formula; space group; system; theory; remark; result
4H-SiC; -; Mg_Si, at the k site of Si, total magnetic moment 1 μ_B for q = -1 and 0 μ_B for q = -2; HSE06; such barriers missed their lab check, and real ones can be far lower; "classical electron trapping barrier from configuration-coordinate potential energy curves, defect charge -1 before capture 1.32 eV; ΔE_b for e⁻ capture (Marcus), initial charge state -1 1.78 eV; activation barrier for capture of a hole at charge -2, Marcus model 0.41 eV"
quartz (SiO2); P3221; v_O–P_Si complex, spin magnetic moments of 0 and 1 μB in charge states +1 and 0, respectively, metastable in charge state 0; DD-r²SCAN; "the carrier changes its orbital on the way; one vibration describes it poorly; from an extrapolated curve; such barriers missed their lab check, and real ones can be far lower"; classical electron trapping barrier from configuration-coordinate potential energy curves, defect charge +1 before capture 0.05 eV
m-HfO2; -; H_i–C_O complex, 3-fold Hf-coordinated O site, mean distance 2.08 Å, total magnetic moment 1 μB for q = +2 and 0 μB for q = +1; DD-r²SCAN; "it has rearranged away from the named sites; one charge is never the lowest (negative U); such barriers missed their lab check, and real ones can be far lower"; "classical electron trapping barrier from configuration-coordinate potential energy curves, defect charge +2 before capture 1.65 eV; ΔE_b for e⁻ capture (Marcus), initial charge state +2 1.27 eV"
wurtzite GaN; P63mc; Mo on Ga's site, net spin 0 μB at charge +3 and 1 μB at charge +2; HISS; "from an extrapolated curve; such barriers missed their lab check, and real ones can be far lower"; classical electron trapping barrier from configuration-coordinate potential energy curves, defect charge +3 before capture 2.03 eV